According to GGA-PBEsol, Cu2GaScTe4 in I-4 (remark: doubtful) has a directionally averaged hole effective mass (harmonic mean) of 1.158 m_0.

According to GGA-PBEsol, cadmium zinc telluride (CdZn2Te3) in #157 has a directionally averaged hole effective mass (harmonic mean) of 0.199 m_0, a Voigt–Reuss–Hill shear modulus of 19.41 GPa, a Hill-averaged Young's modulus of 51.10 GPa, an elastic constant C11 of 73.17 GPa and an elastic constant C12 of 35.46 GPa.

According to AM05, AgMgRhH6 in F-43m has a directionally averaged hole effective mass (harmonic mean) of 0.771 m_0, a Voigt–Reuss–Hill shear modulus of 20.26 GPa, a Hill-averaged Young's modulus of 55.88 GPa, an elastic constant C11 of 105.1 GPa and an elastic constant C12 of 62.92 GPa.

At the GGA-PBEsol level, cadmium zinc telluride (Cd2Zn3Te5) in #160 shows a directionally averaged hole effective mass (harmonic mean) of 0.209 m_0, a Voigt–Reuss–Hill shear modulus of 18.60 GPa, a Hill-averaged Young's modulus of 49.12 GPa, an elastic constant C11 of 70.75 GPa and an elastic constant C12 of 33.76 GPa.

According to r²SCAN, cobalt barium iodide (CoBa2I6) in #12 has a directionally averaged hole effective mass (harmonic mean) of 1.449 m_0 and a maximum site-projected spin moment of 2.564 μB.

According to GGA-PBEsol, AuAlSe2 in P42/m has a directionally averaged hole effective mass (harmonic mean) of 0.585 m_0, a Voigt–Reuss–Hill shear modulus of 6.98 GPa, a Hill-averaged Young's modulus of 18.00 GPa, an elastic constant C11 of 17.14 GPa and an elastic constant C12 of 9.67 GPa.

According to r²SCAN, K3SeO4H in #215 has a directionally averaged hole effective mass (harmonic mean) of 1.870 m_0.

At the WC level, yttrium indium selenide (YInSe2) in #166 shows a directionally averaged hole effective mass (harmonic mean) of 0.207 m_0.

According to HSE06, zinc tantalate in #12 (remark: doubtful) has a directionally averaged hole effective mass (harmonic mean) of 1.891 m_0.

At the r²SCAN level, cesium aluminum sulfide (CsAlS2) in #15 shows a directionally averaged hole effective mass (harmonic mean) of 1.925 m_0 and a maximum phonon frequency at Γ (simulation cell) of 525.6 cm⁻¹.

According to r2SCAN+D3(BJ), MgCdZn2Te4 in Amm2 has a directionally averaged hole effective mass (harmonic mean) of 0.283 m_0.

According to GGA-PBEsol, AlInSi2O7 in #5 (remark: doubtful) has a directionally averaged hole effective mass (harmonic mean) of 1.568 m_0.